At the r²SCAN level, MgNa₃NbO₅ (No. 13) shows an average volume per atom of 11.3 Å^3/atom.